First-principles data

[r²SCAN molecular dynamics] H/Si(111) (initially one H atop each surface Si) with 0.9 × 10¹⁴ cm⁻² of added HF, recoil ejection of SiF from the surface, whole SiF group kicked along the outward surface normal, 3 Si–Si bonds to the surface, group's Si atom 1.63 Å below the topmost atom, 1.15 nm² cell, 0 K (remark: not checked against measurements): estimated outward translational kinetic energy of emitted SiF far from the surface, given a recoil of 9.024 eV = 0.16 eV, estimated outward translational kinetic energy of emitted SiF far from the surface, given a recoil of 9.52 eV = 0.73 eV